PdK$_2$P$_2$ (Cmcm, #63) / HSE06 / theoretical min. direct gap: 1.88 eV
Mg$_2$Si$_2$As$_3$P (C2, #5) / HSE06 / theoretical min. direct gap: 1.83 eV